[PBEsol on HSE06 geometries] c-BN, carbon on the nitrogen site complexed with a boron monovacancy, charge 0, spin 1, about C3v symmetry, nucleus: B with 4 N at 1.53 to 1.58 Å, 1.53 Å from the atom with the most spin, mean of 3 alike (remark: the sign means little, as η is near 1): e²qQ/h for ¹¹B = 0.34 MHz
[r²SCAN on HSE06 geometries] wurtzite GaN, boron on the gallium site complexed with cadmium on the gallium site, charge 0, spin 1/2, about C1 symmetry, nucleus: B with 4 N at 1.61 to 1.67 Å, part of the defect, 1.61 Å from the atom with the most spin (remark: the sign means little, as η is near 1): e²qQ/h for ¹¹B = -0.21 MHz
[r²SCAN on HSE06 geometries] MgO [Fm-3m], B on Mg's site next to Ti on Mg's site, charge 0, spin 3/2, about C1 symmetry, nucleus: B with 3 O at 1.51 to 1.54 Å and 3 Mg at 2.51 to 2.54 Å, part of the defect, 3.03 Å from the atom with the most spin (remark: a state with opposed spins is lower; the ground state is unsure): e²qQ/h for ¹¹B = -1.54 MHz, N↑ − N↓ in the atom's Voronoi cell = 0.666 electrons
[r²SCAN on HSE06 geometries] wurtzite AlN [P63mc], B on Al's site next to B on Al's site, charge -1, spin 1/2, about C1 symmetry, nucleus: B with 3 N at 1.58 to 1.59 Å, part of the defect and with the most spin (remark: this charge is never the stable one): e²qQ/h for ¹¹B = 0.08 MHz, N↑ − N↓ in the atom's Voronoi cell = 0.477 electrons